the reaction Ru(C2H5)Cp(CO)2* → Ru(C2H5)(CO)2* + (Cp)* on Ru(10-11) / rev-vdW-DF2 (remark: this method missed its lab check; DFT didn't follow the whole path) / Ea from the adsorbed reactant: 0.24 eV / apparent activation energy relative to the gas-phase reactant: -3.35 eV
reaction Al(hfac)Cl* → Al(hfac)* + Cl* on Al/Cu-terminated η2-CuAl(001) (axes b < c < a), hfac: hexafluoroacetylacetonate / optB88-vdW//rev-vdW-DF2 (remark: the same calculation in rev-vdW-DF2 missed its lab check) / Ea from the adsorbed reactant: 0.62 eV
decomposition of SiH2I2* to SiH2I* + I* on Ni/Si-terminated NiSi(111) preloaded with 1.9 (EtCp)/nm², in-plane cell area 1.54 nm² / rev-vdW-DF2 (remark: this method missed its lab check on clean surfaces' barriers) / Ea from the adsorbed reactant: 0.04 eV / ETS − E(separately adsorbed products): 1.33 eV / apparent activation energy relative to the gas-phase reactant: -0.95 eV
the reaction MeCpH* → (MeCp)* + H* on Ir(100), MeCpH: 1-methylcyclopentadiene / optB88-vdW//rev-vdW-DF2 (remark: the same calculation in rev-vdW-DF2 missed its lab check) / Ea from the adsorbed reactant: 0.39 eV / apparent activation energy relative to the gas-phase reactant: -2.57 eV
surface reaction SiH4* → SiH3* + H* over Rh(111) at a Me-amd coverage of 2.5 per nm², 1.57 nm² cell, Me-amd: N,N'-dimethylacetamidinate / RPBE//rev-vdW-DF2 (remark: it may split as it lands; the path may rise further; only an estimate, as no saddle converged) / Ea from the adsorbed reactant: 0.55 eV
dissociation of adsorbed SiHOCH(CH3)2 into adsorbed SiOCH(CH3)2 and H on the Si/Ti-terminated Ti5Si3(0001) surface / r2SCAN+rVV10//rev-vdW-DF2 (remark: the same calculation in rev-vdW-DF2 missed its lab check; run without spin, with rev-vdW-DF2's change with spin added; the program warned about an electronic state; the barrier may be too low, as DFT didn't follow the whole path) / Ea from the adsorbed reactant: 0.75 eV
the reaction CH3CH* → CH3C* + H* on Hf/N-terminated HfN(100) / RPBE//rev-vdW-DF2 / Ea from the adsorbed reactant: 1.62 eV
surface step SiHN(CH3)2* → N(CH3)2* + SiH* on molybdenum/silicon-terminated tetragonal MoSi2(110) / optB88-vdW//rev-vdW-DF2 (remark: the same calculation in rev-vdW-DF2 missed its lab check) / Ea from the adsorbed reactant: 0.65 eV
reaction AlH3(N(CH3)3)* → AlH3* + N(CH3)3* on Mo(110) precovered with 2.3 (Cp) per nm², in-plane cell area 1.75 nm² / r2SCAN+rVV10//rev-vdW-DF2 (remark: the same calculation in rev-vdW-DF2 missed its lab check on clean surfaces' barriers; it may split as it lands) / Ea from the adsorbed reactant: 1.12 eV
bond scission in Al(CH3)3* to give Al(CH3)2* and CH3* on Al-terminated RuAl(100) with a pre-existing F adlayer of 14.9 atoms per nm², in-plane cell area 1.07 nm² / optB88-vdW//rev-vdW-DF2 (remark: the same calculation in rev-vdW-DF2 missed its lab check on clean surfaces' barriers; the surface itself rearranges) / Ea from the adsorbed reactant: 0.48 eV / ETS − E(separately adsorbed products): 1.18 eV
dissociation of adsorbed SiH2Cl2 into adsorbed SiH2Cl and adsorbed Cl on the Si-terminated (111) surface of CoSi2 precovered with 3.4 ethylcyclopentadienyl (EtCp) per nm², in-plane cell area 1.49 nm² / optB88-vdW//rev-vdW-DF2 (remark: the same calculation in rev-vdW-DF2 missed its lab check on clean surfaces' barriers; the layer has a lower arrangement that the search missed; only an estimate, as no saddle converged) / Ea from the adsorbed reactant: 2.20 eV / apparent activation energy relative to the gas-phase reactant: 1.66 eV
dissociation of adsorbed Cu(hfac)(cod) into adsorbed Cu(cyclo[CCH2CH2CHCHCH2CH2CH])(hfac) and adsorbed H on Al-terminated θ-CuAl2(001) carrying 3.8 preadsorbed C2H5 per nm², 1.83 nm² cell, cod: 1,5-cyclooctadiene, hfac: hexafluoroacetylacetonate / RPBE//rev-vdW-DF2 (remark: the layer rearranges into a higher form than its reference, and a lower one may exist; an adsorbed state may be short-lived; it may split as it lands; the barrier may be too high, as the path starts above the reactants' lowest state; the surface itself rearranges; the reactant is unbound in this method, so this means little) / Ea from the adsorbed reactant: 1.93 eV
reaction SiH3CH3* → CH3* + SiH3* on Si-terminated tetragonal WSi2(112) precovered with 4.8 CH3 per nm², in-plane cell area 1.24 nm² / rev-vdW-DF2 (remark: this method missed its lab check on clean surfaces' barriers; the surface itself rearranges; the layer rearranges into a higher form than its reference, and a lower one may exist; DFT didn't follow the whole path; further bonds break past the saddle) / Ea from the adsorbed reactant: 1.77 eV / ETS − E(separately adsorbed products): 1.00 eV / apparent activation energy relative to the gas-phase reactant: 1.55 eV / transition-state energy relative to that on the clean surface, both referenced to the gas phase: 0.66 eV
reaction SiH3N(C(CH3)(NCH3))(CH3)* → SiH2N(C(CH3)(NCH3))(CH3)* + H* on Sc/Si-terminated ScSi(010) (axes c < a < b) / RPBE//rev-vdW-DF2 (remark: it probably has a faster way to split) / Ea from the adsorbed reactant: 0.31 eV / apparent activation energy relative to the gas-phase reactant: -0.56 eV
reaction Ti(N(CH3)2)2Cl2* → Ti(N(CH3)2)2Cl* + Cl* on Al-terminated γ-TiAl(110) precovered with 17.5 Al per nm², in-plane cell area 1.37 nm² / r2SCAN+rVV10//rev-vdW-DF2 (remark: the same calculation in rev-vdW-DF2 missed its lab check on clean surfaces' barriers; the energy of spin polarization is rev-vdW-DF2's; the slab's lower magnetic state isn't used) / Ea from the adsorbed reactant: 0.34 eV / apparent activation energy relative to the gas-phase reactant: -1.53 eV / transition-state energy relative to that on the clean surface, both referenced to the gas phase: 0.34 eV
the reaction AlI3* → AlI2* + I* on Al/Ni-terminated NiAl(110) precovered with 3.0 (EtCp) per nm², 1.64 nm² cell / RPBE//rev-vdW-DF2 (remark: an adsorbed state may be short-lived; it may split as it lands; the saddle has no imaginary mode on a rigid slab) / Ea from the adsorbed reactant: 2.00 eV